RPBE ΔSCF on r2SCAN+rVV10 geometries run on bare, unpassivated NiSi(010) (space group No. 62, Pnma setting, b shortest), N atom (bonded to 2 C and Ta, and to Ni of the surface) of intact adsorbed Ta(NMe2)5, θ = 0.44 nm⁻² (remark: not checked against measurements; the thin slab distorts; the surface is metastable, as it has a lower form; at best metastable, as a reacted form is lower) finished: core-level N 1s binding-energy shift (relative to N bonded to 2 C and Ta in gaseous Ta(NMe2)5, a mean over 5 such atoms, after adding the adsorbate-free surface's work function) = 0.26 eV
r2SCAN+rVV10 run on perovskite BaTiO3:K,Nb with 2 K_Ba and 2 Nb_Ti per 8 formula units, one quasirandom supercell, relaxed to zero stress, Cm, pseudocubic axes chosen so that a ≤ b ≤ c (remark: this method missed its lab check; the cell is polar, so this may be a frozen ferroelectric's response) finished: soft-mode frequency along a = 90 cm-1, soft-mode frequency along b = 90 cm-1, soft-mode frequency along c = 126 cm-1, soft-mode share of the ionic permittivity along a = 0.28, soft-mode share of the ionic permittivity along b = 0.28, soft-mode share of the ionic permittivity along c = 0.13
DFT (r2SCAN) run on amorphous oxide of Ga and Zn in the atomic ratio 5:1, Zn atom (bonded to 3 O; to 4 O without the defect; 2.59 Å from the defect) at an O vacancy (charge 0; the missing O was bonded to 2 Ga and 1 Zn; nearest metals Ga at 1.6 Å, Ga at 1.7 Å, Zn at 2.6 Å, Ga at 3.0 Å and Ga at 3.3 Å) (remark: such values missed their lab check; a learned potential made the glass) finished: quadrupole coupling C_Q of ⁶⁷Zn = 42.3 MHz, field-gradient asymmetry η = 0.77
BEEF-vdW on rev-vdW-DF2 geometries run on pristine (111) facet of Al, ordered monolayer of the carboxylic acid C3H6O2 (R-COOH → RCOO* + ½ H2, R = ethyl), coverage 4.15 molecules nm⁻², 2 per surface cell (remark: not checked against measurements) finished: work function of the uncoated surface = 4.27 eV